DFT results

Calculations on Zr2TiZn3 [R-3m] with r2SCAN yield a net magnetic moment of 0.36 μB/atom.
With r2SCAN, we obtain for As2P2S [Cmcm] a net magnetic moment of 0.00 μB/atom.
With r2SCAN, we obtain for AgZnAl intermetallic [Pnma] a net magnetic moment of 0.00 μB/atom.
Calculations on P4O7S [Cm] with r²SCAN+rVV10 yield a net magnetic moment of 0.00 μB/atom.
With r2SCAN, we obtain for Zn2GaO2(BO3) [Pbam] a net magnetic moment of 0.00 μB/atom.
Calculations on LiRh2Sn [Fm-3m] with r2SCAN yield a net magnetic moment of 0.00 μB/atom.
With r2SCAN, we obtain for LiPd7 intermetallic [Fm-3m] (remark: the magnetic order is undecided) a net magnetic moment of 0.20 μB/atom.
With r2SCAN, we obtain for Ba2Si2HF [Amm2] a net magnetic moment of 0.00 μB/atom.